Simulation summary

Q: What does DFT-r2SCAN give for Ti5Sn in Cmmm?
A: The ħω_p is 1.71 eV, the root-mean-square Fermi velocity is 1.90 ×10⁵ m/s, the interconnect figure of merit ρλ is 34.6 ×10⁻¹⁶ Ω m², the minimum plasma frequency is 1.38 eV, the maximum plasma energy ħω_p is 2.05 eV and the resistivity scaling figure of merit ρλ for the best axis is 25.3 ×10⁻¹⁶ Ω m².

Q: What does DFT-r2SCAN give for Y4HfP5 in I4/mmm?
A: The ε2 at 3 eV excluding the intraband (Drude) term is 9.5 and the ε2 at 5 eV excluding the intraband (Drude) term is 8.5.

Task: estimate the DFT-r2SCAN result for Pd2AgSb in Fm-3m.
Answer: computed VBM–CBM gap 0.0 eV

Task: estimate the r²SCAN+rVV10 result for C15H10N4O2 in P-1.
Answer: electron effective mass m* 4.30 m_0

Q: What does DFT-r2SCAN give for Co3Ni in Pmm2?
A: The mean interband ε″ (800–2500 nm) is 34.

Task: estimate the DFT-r2SCAN result for Ta3V2W3 in Immm.
Answer: net magnetic moment μ 0.0 μ_B/atom

Task: estimate the DFT-r2SCAN result for Ba3ScHf2O9 in P-3m1.
Answer: ΔEf -3.5 eV per atom

Q: What does r²SCAN+rVV10 give for Li3Y2PaTe6 in C2/m?
A: The cell volume per atom is 29 A^3/atom.